Calculated properties

According to r2SCAN on HSE06 geometries, the Mn_Al defect in AlN (charge 0, spin 2, about C3v symmetry, nucleus: Al with 4 N at 1.89 to 1.90 Å, 3.06 Å from the atom with the most spin, mean of 3 alike) (remark: the isotropic part lacks core polarization) has an isotropic ²⁷Al hyperfine coupling a of 1.88 MHz and an axial ²⁷Al hyperfine coupling b (A∥ = a + 2b) of 0.68 MHz.